First-principles data

B3LYP-D4/C-PCM with no outer waters gives the aqueous species Co(C$_3$H$_3$N$_2$)(H$_2$O)$_5$²⁺ (octahedral, quintet, ligand bound by 1 ring N; ligand, in any protonation state: imidazole) (remark: a ligand is largely a radical, so the oxidation state is only formal) a O-H bond length of the most positive H of 0.971 Å, a zero-point energy of 476.9 kJ/mol and a coordination number of Co of 6.

B3LYP-D4/C-PCM with no outer waters predicts that aqueous [Co(C3H4N2)(OH)(H2O)4]⁺ (octahedral, quartet, ligand bound by 1 ring N, protonated at ring N; ligand, in any protonation state: imidazole) has a O-H bond length of the most positive H of 0.971 Å, a zero-point energy of 478.9 kJ/mol and a coordination number of Co of 6.

B3LYP-D4/C-PCM with no outer waters predicts that aqueous-phase [Ga(CH$_4$N$_2$O)(H$_2$O)$_5$]3+ (octahedral, singlet, ligand bound by 1 carbonyl O; ligand, in any protonation state: urea) has a O-H bond length of the most positive H of 0.975 Å, a zero-point energy of 504.2 kJ/mol and a coordination number of Ga of 6.

B3LYP-D4/C-PCM with no outer waters gives C$_6$H$_6$O$_3$ (solvent: water) (singlet, protonated at phenolic O; ligand, in any protonation state: maltolate) a O-H bond length of the most positive H of 0.978 Å and a zero-point energy of 293.5 kJ/mol.